Calculated properties

Task: estimate the DFT-PBEsol result for RuNbO4 in Cmmm.
Answer: heat of formation -1.92 eV/atom

Q: What does DFT-r2SCAN give for CaLiSi in P4/nmm (remark: doubtful: it includes the strain energy of another functional's geometry)?
A: The heat of formation is -0.33 eV/atom.

Experimentally, Ta3Al (phase not stated) has a formation enthalpy of -37.2 kJ/mol (298 K, Knudsen effusion mass spectrometry).
Q: What does MACE-MPA-0 (machine-learned potential) give for Ta<sub>3</sub>Al in R-3m?
A: The heat of formation is -0.08 eV/atom.

Task: estimate the DFT-r2SCAN result for Al<sub>8</sub>Ni<sub>3</sub>Co in P4/mmm (remark: doubtful: it includes the strain energy of another functional's geometry).
Answer: heat of formation -0.40 eV/atom

Task: estimate the PET-OMat-S+D3(BJ) (machine-learned potential) result for In<sub>3</sub>P<sub>2</sub>As in Cm.
Answer: heat of formation -0.17 eV/atom

Q: What does DFT-PBE give for Al7P6As in Cm (remark: doubtful: it includes the strain energy of another functional's geometry)?
A: The heat of formation is -0.61 eV/atom.

Task: estimate the DFT-PBEsol result for NbRuBa<sub>2</sub>O<sub>6</sub> in Fm-3m (remark: doubtful: it includes the strain energy of another functional's geometry).
Answer: heat of formation -2.50 eV/atom

Task: estimate the DFT-PBE result for a 2D sheet of WTaSe<sub>4</sub>.
Answer: heat of formation -0.68 eV/atom

Task: estimate the MACE-MPA-0 (machine-learned potential) result for Zr<sub>2</sub>HfC<sub>3</sub> in I4/mmm.
Answer: heat of formation -0.92 eV/atom

Q: What does DFT-PBEsol give for GeSnC in P3m1?
A: The heat of formation is 1.49 eV/atom.

Q: What does DFT-r2SCAN give for MgReN2 in P63/mmc?
A: The heat of formation is -0.45 eV/atom.

Q: What does rSCAN give for cubic HfPbO<sub>3</sub> in Pm-3m (started as Pm-3m)?
A: The heat of formation is -2.84 eV/atom.

Task: estimate the DFT-PBE result for a 2D sheet of InCuS<sub>2</sub>.
Answer: heat of formation -0.27 eV/atom

Q: What does BLYP give for PdPtFe<sub>2</sub> in Pmmm (remark: doubtful: it includes the strain energy of another functional's geometry)?
A: The heat of formation is -0.09 eV/atom.

Task: estimate the PBE+D3(BJ) result for AgLiGeS<sub>3</sub> in P2<sub>1</sub>.
Answer: heat of formation -0.65 eV/atom

Q: What does DFT-PBE give for double perovskite NbScBa<sub>2</sub>O<sub>6</sub>?
A: The heat of formation is -3.12 eV/atom.